{"compound": "CaAg2Au10", "space_group": "Fmmm", "method": "r2SCAN", "Ag 4d PDOS per atom integrated over occupied states": 9.8, "normalized first moment of the occupied Ag 4d projected density of states about E_F [eV]": -4.81, "Au 5d PDOS per atom integrated over occupied states": 9.8, "normalized first moment of the occupied Au 5d projected density of states about E_F [eV]": -4.18}
{"compound": "CaY2Sn9", "space_group": "P4/mmm", "method": "r2SCAN", "Y 4d PDOS per atom integrated over occupied states": 2.2, "normalized first moment of the occupied Y 4d projected density of states about E_F [eV]": -2.95, "Sn 5s PDOS per atom integrated over occupied states": 1.6, "normalized first moment of the occupied Sn 5s projected density of states about E_F [eV]": -7.13, "Sn 5p PDOS per atom integrated over occupied states": 2.6, "normalized first moment of the occupied Sn 5p projected density of states about E_F [eV]": -3.21}
{"compound": "bromine(I) fluoride", "space_group": "P2_12_12_1", "method": "r²SCAN+rVV10", "Br 4p PDOS per atom integrated over occupied states": 4.3, "centre of gravity of the occupied Br 4p states with respect to the top of the valence band [eV]": -2.42, "F 2p PDOS per atom integrated over occupied states": 5.4, "centre of gravity of the occupied F 2p states with respect to the top of the valence band [eV]": -3.33}
{"compound": "CrFe3Pt12", "space_group": "P4/mmm", "method": "r2SCAN", "Cr 3d PDOS per atom integrated over occupied states": 4.9, "normalized first moment of the occupied Cr 3d projected density of states about E_F [eV]": -1.98, "Fe 3d PDOS per atom integrated over occupied states": 6.3, "normalized first moment of the occupied Fe 3d projected density of states about E_F [eV]": -4.15, "Pt 5d PDOS per atom integrated over occupied states": 9.0, "normalized first moment of the occupied Pt 5d projected density of states about E_F [eV]": -3.67}